First-principles data

RPBE on r2SCAN geometries gives V in solid solution in Ti2N in P42/mnm (element-rich limits at μi = μi(pure element) or where a vacancy formation energy reaches zero, other compounds neglected) (remark: the same calculation in r2SCAN missed its lab check) an equilibrium activation energy for diffusion by the Ti vacancy mechanism, relative to its most stable site (Ti-rich limit) of 6.01 eV and an equilibrium Ea for Ti-vacancy-assisted diffusion from the ground-state site, N-rich of 4.23 eV.